According to r2SCAN+rVV10 on rev-vdW-DF2 geometries, an ordered monolayer of the thiol C11H24S (R-SH → RS* + ½ H2, R = undecyl) on (100) face of bare copper (Γ = 3.94 molecules nm⁻², 1/cell) (remark: this kind of calculation missed its lab check; without the metal adatoms that real thiolates bind; such changes were mostly too negative) has a change in work function on coating of -1.56 eV. At the r2SCAN+rVV10 on rev-vdW-DF2 geometries level, an ordered monolayer of the carboxylic acid C11H5F17O2 (R-COOH → RCOO* + H*, R = 1H,1H,2H,2H-perfluorodecyl, H* on a surface anion) on bare α-Al2O3(0001) (2.04 molecules per nm², 2 per cell) (remark: this kind of calculation missed its lab check; such changes were mostly too negative; a surface atom has sunk, which raises the work function, and another form may be as low) shows a change in work function on coating (the step in the vacuum level, with no band bending) of 0.33 eV. According to r2SCAN+rVV10 on rev-vdW-DF2 geometries, an ordered monolayer of the thiol C11H24OS (R-SH → RS* + ½ H2, R = 11-hydroxyundecyl) on (110) face of bare tungsten (Γ = 4.72 molecules nm⁻², 1/cell) (remark: this kind of calculation missed its lab check; such changes were mostly too negative) has a change in work function on coating of -3.11 eV. According to optB88-vdW on rev-vdW-DF2 geometries, an ordered monolayer of the thiol C11H25NS (R-SH → RS* + H*, R = 11-aminoundecyl, H* on a surface anion) on pristine (-111) facet of monoclinic-phase HfO2 (Γ = 4.58 molecules nm⁻², 2/cell) (remark: this kind of calculation missed its lab check; such changes were mostly too negative; protons moved, so the layer isn't quite the equation's product) has a change in work function on coating (the step in the vacuum level, with no band bending) of -0.44 eV. According to rev-vdW-DF2, an ordered monolayer of the carboxylic acid C7H6O2 (R-COOH → RCOO* + ½ H2, R = phenyl) on (110) face of bare molybdenum (Γ = 4.09 molecules nm⁻², 2/cell) (remark: this kind of calculation missed its lab check; such changes were mostly too negative; a carboxylate has bent over, and binds through its carbon too) has a change in work function on coating of -0.91 eV.